DFT results

Formula; Space group; System; Theory; Remark; ω_max(Γ) [cm-1]
cubic BeZnB; F-43m; -; PBEsol; without LO-TO splitting; 514
monoclinic MgPbSn2Te4; P2/m; +4.5% biaxial strain in the (001) plane, other dimensions held; PET-MAD-S 1.6 (machine-learned potential); without LO-TO splitting; 146
cubic SrCaAuP; F-43m; -; HSE06; without LO-TO splitting; 163
tetragonal NbFePt2; P4/mmm; on the lattice of NbZnPt2; PBEsol; without LO-TO splitting; 181
NaAlVO4; I-4; -; r2SCAN; without LO-TO splitting; 874
RbY2InS4; P-6m2; -; PBEsol; without LO-TO splitting; 306
rhombohedral InZn3GaSe6; R3m; -; BEEF-vdW; without LO-TO splitting; 246
HfSnO4; P21/c; -; PBEsol; without LO-TO splitting; 767